Simulation summary

| formula | system | functional | remark | result |
|---|---|---|---|---|
| oxygen vacancy (V_O) in amorphous indium gallium zinc oxide with In:Ga:Zn = 1:3:2 | 168-atom supercell, sample 3 | HSE06 (relaxed in HSE06) + transition-state theory with r²SCAN prefactors | a learned potential made the glass; not checked against measurements | log10 of the diffusivity's Arrhenius prefactor in cm²/s (charge +2, 100 to 400 °C) -1.7 |
| H at an interstitial site in amorphous In-Ga-Zn oxide (In:Ga:Zn = 1:4:1 at. ratio) | 174-atom supercell, sample 8 | DD-PBE0 + transition-state theory with r²SCAN prefactors | a learned potential made the glass; the activation energy is too high, to judge by measurements | log10 of the diffusivity's Arrhenius prefactor in cm²/s (charge +1, 100 to 400 °C) -0.3 |